| Crystal | Symmetry | Method | Result |
|---|---|---|---|
| CdSbO2F | Pnma | DFT-r2SCAN | formation energy -1.56 eV/atom |
| zinc fluorotitanate (ZnTiF6) | R-3 | r2SCAN+U | density 3.64 g/cm³; energy above competing phases -50 meV/atom |